a dielectric-dependent hybrid + spin-orbit coupling run on PbSn₀.₅Ti₀.₅O₃/PbTiO₃ interface grown on SrTiO₃(001) finished: Ev(PbSn₀.₅Ti₀.₅O₃) - Ev(PbTiO₃) = -0.217 eV, calculated bandgap of PbSn₀.₅Ti₀.₅O₃ = 3.077 eV, calculated bandgap of PbTiO₃ = 2.410 eV
HSE06 + spin-orbit coupling run on HgCdSe (Hg fraction 0.5)/AlGaSb (Al fraction 0.375) interface grown on GaSb(110) finished: Ev(Hg₀.₅Cd₀.₅Se) - Ev(Al₀.₃₇₅Ga₀.₆₂₅Sb) = -0.927 eV, calculated bandgap of Hg₀.₅Cd₀.₅Se = 0.515 eV, calculated bandgap of Al₀.₃₇₅Ga₀.₆₂₅Sb = 1.047 eV
HSE06 + spin-orbit coupling run on AlAs₀.₄₃₇₅P₀.₀₆₂₅Sb₀.₅/CdSTe (Te fraction 0.0625) interface grown on InP(110) finished: Ev(AlAs₀.₄₃₇₅P₀.₀₆₂₅Sb₀.₅) - Ev(CdS₀.₉₃₇₅Te₀.₀₆₂₅) = 1.217 eV, calculated bandgap of AlAs₀.₄₃₇₅P₀.₀₆₂₅Sb₀.₅ = 1.531 eV, calculated bandgap of CdS₀.₉₃₇₅Te₀.₀₆₂₅ = 1.797 eV
HSE06 + spin-orbit coupling run on ZnCdSe (Zn fraction 0.1875)/InGaSb (In fraction 0.125) interface grown on InAs(110) finished: Ev(Zn₀.₁₈₇₅Cd₀.₈₁₂₅Se) - Ev(In₀.₁₂₅Ga₀.₈₇₅Sb) = -1.560 eV, calculated bandgap of Zn₀.₁₈₇₅Cd₀.₈₁₂₅Se = 1.433 eV, calculated bandgap of In₀.₁₂₅Ga₀.₈₇₅Sb = 0.487 eV